Computed values

Compound; Space group; System; Theory; Remark; Result
baddeleyite-type hafnium oxide; -; complex formed by Hf-site Zr and an O vacancy defect, at the O site with 4 Hf neighbors (average distance 2.20 Å), spin moment 1 μB in the -1 charge state and 0 μB in the -2 charge state; r²SCAN; "the spin is unsure; one charge would lose its carrier to a band; this method missed its lab check"; "(1-/2-) defect level above the top of the valence band 4.73 eV; (1-/2-) defect level below the bottom of the conduction band -0.15 eV"
the gas-phase dissociative electron attachment e⁻ + BMe3(NCMe) → BMe2(NCMe)⁻ + CH3; -; NCMe: acetonitrile; PBE0-D3(BJ)//ωB97X-D3(BJ); not checked against measurements; thermochemical onset at 0 K 1.76 eV
TiN(111), with a full layer of O in the places of the next N, and H on one O in three; -; reaction O-H* + MoO2Br2 → O-MoOBr2(OH)*, 0.93 nm² cell; optB88-vdW//r2SCAN+rVV10; r2SCAN+rVV10 missed its lab check on barriers; transition-state energy referenced to the reactants at infinite separation -1.08 eV
gallium zinc oxide (amorphous, 1 Ga per 2 Zn); -; "Zn atom (bonded to 4 O; 2.21 Å from the defect) at an O vacancy (charge +2; the missing O was bonded to 4 Zn; nearest metals Zn at 2.2 Å, Zn at 2.6 Å, Zn at 3.0 Å, Ga at 3.1 Å and Zn at 3.2 Å)"; LAK on r2SCAN geometries; "such values missed their lab check; a learned potential made the glass"; C_Q(⁶⁷Zn) -20.8 MHz
SiH2(ads) → SiH(ads) + H(ads) on hexagonal MoSi2(10-11) (Si termination); -; -; harmonic transition-state theory on optB88-vdW//rev-vdW-DF2; "the same calculation in rev-vdW-DF2 missed its lab check on barriers; no saddle was found on the path"; "lg(k_fwd/s⁻¹) at 200 °C 12.8; lg(k_fwd/s⁻¹) at 300 °C 13.0; lg(k_fwd/s⁻¹) at 400 °C 13.0; log10 of the reverse reaction rate per site in s⁻¹ at unit coverages and 300 °C 8.4"
the reaction Ru(cymene)(chd)* → Ru(cyclo[C(CH(CH3)2)CHCHC(CH2)CHCH])(chd)* + H* on Ru(0001) precovered with 5.0 H per nm²; -; 1.59 nm² cell, chd: 1,3-cyclohexadiene, cymene: p-cymene; optB88-vdW//rev-vdW-DF2; "the same calculation in rev-vdW-DF2 missed its lab check on clean surfaces' barriers; the search may have missed a lower arrangement of the layer; any barrier to entering the layer is left out"; transition-state energy relative to the gas-phase reactant -1.25 eV
the gas-phase reaction [AgMe]2 → 2 AgMe; -; -; a collision-limit estimate on ωB97M-V//PBE0-D3(BJ); not checked against measurements; "log10 of the upper-bound first-order rate constant (s⁻¹) in the high-pressure limit at 200 °C 6.9; log10 of the upper-bound first-order rate constant (s⁻¹) in the high-pressure limit at 300 °C 8.5; log10 of the upper-bound first-order rate constant (s⁻¹) in the high-pressure limit at 400 °C 9.5"
a-InGaZnO (In:Ga:Zn = 1:1:2); -; metal atom (of those within 4 Å) whose 1s level changes most at interstitial H (charge +1); LAK on r2SCAN geometries; "such values missed their lab check, which had only other elements; a learned potential made the glass; some sites include a lasting rearrangement of the glass"; "unsigned ¹¹⁵In QCC (C_Q), avg. of 4 In sites 174 MHz; minimum magnitude of the ¹¹⁵In quadrupolar coupling constant C_Q over 4 In sites 111 MHz; max abs(C_Q) for ¹¹⁵In over 4 sites where that atom is In 227 MHz; 1σ variation over 4 In sites in the unsigned ¹¹⁵In NMR quadrupolar coupling C_Q 59 MHz"
model native oxide of Cu: Cu2O(100), bridging OH coverage 5.6 per nm²; -; inhibitor layer of ethanol (bound by EtOH + OH* → C2H5O* + H2O), in-plane cell area 1.43 nm²; rev-vdW-DF2//r2SCAN+rVV10; r2SCAN+rVV10 missed its lab check on layers' densities and losses; "incremental reaction energy per molecule from 4.2 to 4.9 molecules per nm² -0.13 eV; incremental reaction energy per molecule from 4.9 to 5.6 molecules per nm² -0.16 eV"
hydroxylated α-Al2O3(0001) surface with 15.3 bridging OH groups per nm²; -; "surface O atom (bonded to H and Al, and to Al of the adsorbate; donating 2 H bonds to O; 0.2 Å above the adsorbate-free surface's top heavy atom) beside intact adsorbed AlMeCl2, adsorbate coverage of 0.73 per nm²"; r2SCAN+rVV10; -; "d_O-H 0.99 Å; d_O-Al 1.93 Å; O–Al(ads) bond length 1.85 Å; minimum d(H···A) for hydrogen bonds donated to O 2.01 Å"
dissociative electron attachment to gas-phase Ag(NH3) giving Ag⁻ + NH3; -; -; B2GP-PLYP-D3(BJ)//ωB97X-D3(BJ); not checked against measurements; thermochemical onset at 0 K -0.92 eV
RhAl (rhodium aluminide); Pm-3m; unsupported Ø 0.44 nm nanowire with [111] axial orientation, made, 6-atom Al3Rh3 repeat unit; r²SCAN; "magnetic here, unlike the bulk, perhaps spuriously; its moments gain little, and may vanish with more k-points"; Fermi-level DOS per atom 1.10 states/(eV atom)
amorphous In-Ga-Zn oxide (In:Ga:Zn = 1:1:4); -; O atom (bonded to 2 In and 1 Zn at 1.90 to 2.07 Å), defect-free, quenched sample 2; r²SCAN; "such values missed their lab check; a learned potential made the glass"; "¹⁷O QCC (C_Q) 4.51 MHz; asymmetry parameter η of the electric field gradient tensor 0.29"
nickel interstitial in hydrogenated silicon nitride glass (SiN:H), 20 at.% hydrogen; -; E_F − E_VBM = E_g/2; r²SCAN; "not checked against measurements; the glass is a bond-switching model"; minimum-energy charge state q 0.00 e
free-standing (101)-cut membrane of rutile-structured TiO2 (P42/mnm) comprising 6 cationic layers; -; unpassivated; r2SCAN+rVV10; this method missed its lab check; "expansion (+) or contraction (−) of the 1–2 cation layer spacing relative to bulk (numbering starts at the outermost layer, both faces averaged) -5.3 %; expansion (+) or contraction (−) of the 2–3 cation layer spacing relative to bulk (numbering starts at the outermost layer, both faces averaged) 3.3 %; expansion (+) or contraction (−) of the 3–4 cation layer spacing relative to bulk (numbering starts at the outermost layer, both faces averaged) -2.4 %"
model 2 of SiO2 on polar 4H-SiC surfaces; -; "C atom (bonded to 4 Si at 1.88 to 1.98 Å; 2.0 Å from the defect's centre; 1.3 Å into the 4H-SiC from the interface at the Si face (0001) of 4H-SiC) at a Si dangling bond (backed by three C) (charge -1; 0.5 Å into the 4H-SiC from the interface at the Si face (0001) of 4H-SiC) in a stack"; HSE; one small model of the interface; carbon partial atomic charge (IAO scheme, ground state) -1.05 e
excess Ba atom dissolved in fluorosilicate glass (SiOF) at 7% F; -; charge q = +2, E_F − E_VBM = E_g/2, mean of the per-cell minimum-energy sites; r2SCAN+rVV10 on r2SCAN geometries; "not checked against measurements; the glass is a bond-switching model"; "formation energy in the Ba-rich limit (bulk Ba reference) -3.15 eV; solution energy relative to a free barium atom -5.35 eV"
amorphous In-Ga-Zn oxide (In:Ga:Zn = 5:1:3); -; "Ga atom (bonded to 4 O; 2.54 Å from the defect) at interstitial H (charge +1; as a hydroxyl; nearest metals Zn at 2.2 Å, Ga at 2.5 Å, In at 2.7 Å, In at 2.7 Å and In at 2.7 Å)"; r²SCAN; "not checked against measurements; a learned potential made the glass; the structure isn't a minimum in HSE06; without the cell's charged background, about 0.2 eV higher per unit of positive charge; with the core hole its sign may differ"; "ΔE_B(Ga 1s, initial state) with respect to the pristine-film Ga average 0.17 eV; Ga 1s binding energy shift without final-state effects, relative to the same atom in the absence of the defect 0.08 eV"
gas-phase reaction Si(OEt)4 + NH3 → Si(NH2)(OEt)3 + EtOH; -; -; transition-state theory on r2SCAN-D4//PBE0-D3(BJ); "not checked against measurements; the barrier from the reactants' complex may be much higher"; "log10 of the pseudo-first-order rate constant in s⁻¹ at 100 Pa of co-reactant and 200 °C -10.2; log10 of the pseudo-first-order rate constant in s⁻¹ at 100 Pa of co-reactant and 300 °C -8.0; log10 of the pseudo-first-order rate constant in s⁻¹ at 100 Pa of co-reactant and 400 °C -6.5"
amorphous InGaZnO4 with a low mass density of 4.75 g cm⁻³; -; "Zn atom (bonded to 4 O; 3.00 Å from the defect) at interstitial H (charge -1; as a hydroxyl; nearest metals Ga at 2.4 Å, Zn at 2.5 Å, In at 2.5 Å, Zn at 3.0 Å and In at 3.0 Å)"; r²SCAN; "not checked against measurements; a learned potential made the glass; it may ionize in a larger cell; metals trap two of the electrons, and in HSE06 such forms are almost never as stable as charge +1; without the cell's charged background, about 0.2 eV higher per unit of positive charge; with the core hole its sign may differ"; "ΔE_B(Zn 1s, initial state) with respect to the pristine-film Zn average 0.20 eV; Zn 1s binding energy shift without final-state effects, relative to the same atom in the absence of the defect 0.20 eV"
bare Ge(100), with buckled dimers (p(2×2)); -; etch step NF3(g) → F (on 1 Ge) + NF2 (on 1 Ge) (NF3 breaking its N-F bond), 1.28 nm² cell; r2SCAN+rVV10; -; "fluorine-nitrogen distance in the transition-state geometry, for the bond that breaks 1.59 Å; lower limit of the imaginary vibrational frequency at the transition state 388 1/cm"
gas-phase reaction As(SH)3 → As(SH)2 + SH; -; -; CCSD(T)//PBE0-D3(BJ); not checked against measurements; bond dissociation enthalpy at 298 K 234.9 kJ mol⁻¹
polar dissociation of an isolated SiF2(SH) molecule to SiF2⁺ and SH⁻ by electron impact; -; -; B2GP-PLYP-D3(BJ)//ωB97X-D3(BJ); not checked against measurements; thermochemical onset at 0 K 10.23 eV
reactant complex of the gas-phase reaction HfCp2Cl2 + SiF(OH)(OSiH3)2 → Hf(OSiF(OSiH3)2)Cp2Cl + HCl; -; "singlet; second reactant: a molecular model of a silanol beside a fluoride; surface modeled: silica"; ωB97X-D3(BJ); -; "S − S(separated reactants) at 298 K and 1 bar -201.5 J/(mol K); Σq_Hirshfeld (atoms of reactant 1) 0.10 e"
the aqueous equilibrium [Au(H2O)2]⁺ + C2O4²⁻ ⇌ [Au(C2O4)(H2O)]⁻ + H2O; -; ligand, in any protonation state: oxalate; PBE0-D3(BJ)/SMD//B3LYP-D4 with no outer waters; "the same calculation in ωB97M-V/SMD missed its lab check; the method's mean absolute error on like measurements is 8.8 log units"; log10 of the association constant at 25 °C 10.8
rutile TiO2 with 4 Mg for Ti and 8 Ta for Ti in 12 formula units; -; lowest arrangement found, stress-free, space group P42/mnm; r2SCAN+rVV10; not checked against measurements; "proportion of the valence band edge derived from oxygen states 1; proportion of the conduction band edge derived from tantalum states 0.91; proportion of the conduction band edge derived from oxygen states 0.09"
beta-gallium oxide; -; Ga-site Pt, ground-state structure at each charge state q; HSE; "the supercell may bias an open shell's anisotropy; not checked against measurements"; "defect level E(+1/0) − E_v, hydrostatic strain with ΔV/V₀ = -1.5% 3.588 eV; defect level E(+1/0) − E_v, hydrostatic strain with ΔV/V₀ = +1.5% 3.474 eV; defect level E(+1/0) − E_v, (001) biaxial strain of -2% 3.652 eV; defect level E(+1/0) − E_v, (001) biaxial strain of +2% 3.308 eV; (+1/0) charge transition level above the VBM at -1% strain under uniaxial stress along [100] 3.531 eV; (+1/0) charge transition level above the VBM at +1% strain under uniaxial stress along [100] 3.528 eV"
reaction Mo((CH3)3CN)2Cl2* + Zn* → Mo((CH3)3CN)2Cl* + ZnCl* on Mo(110); -; -; rev-vdW-DF2; this method puts whole depositions too far uphill; reaction energy with each species adsorbed separately 0.48 eV
a vacancy of O at the 180° domain wall on (100) in polar orthorhombic (Pca21) Hf0.5Zr0.5O2; -; with the tetragonal pattern kept and the polar layers in register, cations ordered in planes that alternate along c, charge 0, defect at (0.25, 0.75, 0.25) of the non-polar parent's cell, 3-fold O site, one defect per 51 Å² of wall; HSE06 on r2SCAN+rVV10 geometries; "not checked against measurements; the wall slides freely from some places; the fixed cell favours places midway through a step"; defect–domain-wall binding energy (positive = attractive) 0.133 eV
Q³ α-cristobalite SiO2(101) surface (4.9 SiOH nm⁻²); -; "band of the Si-O stretch of OH bonded to Si (mixed with the motion of the slab's own bonds; 2 modes per cell) at the reacting site after the step O-MoCl4* + H2O → O-MoCl3(OH)* + HCl (earlier: MoCl5 binds at O-H and loses Cl as HCl), 1.6 nm² per periodic cell"; GGA-PBEsol; the product may have lower forms; bond length averaged over the stretching bonds 1.641 Å
O vacancy near the interface of amorphous Al2O3 on bixbyite In2O3(001); -; 1.1 Å into the amorphous Al2O3 from interface 2, total charge +1, reaction: H in the O vacancy → the vacancy + H on a nearby anion; HSE; "one path at one site in one model; an end point may not be fully relaxed; more than one step, with one saddle converged; the products have a lower arrangement; not checked against measurements"; E_TS − E_FS 0.89 eV
single Au atom on unsupported monolayer hexagonal BN with one B vacancy at 4% equibiaxial tensile strain; -; adatom binding site, substrate supercell of 71 atoms; r2SCAN+rVV10; -; "highest occupied level relative to vacuum on the atom side -5.53 eV; absolute LUMO level on the vacuum scale, atom side -4.08 eV"